Task: estimate the MACE-MPA-0 (machine-learned potential) result for orthorhombic BaTiSe₃ in #38.
Answer: energy of formation -1.43 eV per atom

Task: estimate the LDA result for orthorhombic PbZnSSe in #25.
Answer: energy of formation -0.44 eV per atom

Q: What does r2SCAN give for HfZrN2 in C2/m?
A: The energy of formation is -1.96 eV per atom.

Task: estimate the SevenNet-0 (machine-learned potential) result for trigonal Ge₆O in #163.
Answer: energy of formation 0.08 eV per atom

Q: What does PBE give for InGa3NAs3 in Pmm2?
A: The energy of formation is -0.20 eV per atom.

Task: estimate the vdW-DF-cx result for rhombohedral Mn₂Ni₄InGa in #166 (remark: doubtful: it includes the strain energy of another functional's geometry).
Answer: energy of formation -0.13 eV per atom

Q: What does revTPSS give for rhombohedral Ni₄GeSi₃ in #146?
A: The energy of formation is -0.45 eV per atom.

Q: What does MS2 give for trigonal AuCuIn₂ in #164 (remark: doubtful: it includes the strain energy of another functional's geometry)?
A: The energy of formation is -0.12 eV per atom.